- GaInPSb [R3m, No. 160], +1.6% axial strain along [0001] at fixed cross-section: PET-MAD-S 1.6 (machine-learned potential) min. optical phonon freq. at Γ (imag. as negative) 53.58 cm^-1
- Pb2HfZrO6 [P4/mmm, No. 123]: GGA-PBE density ρ 8.914 g/cc, mean nearest-neighbour distance 2.259 Å, unit-cell parameter a 4.173 Å, c 8.346 Å, average Zr-site bond length (6 nearest neighbors) 2.087 Å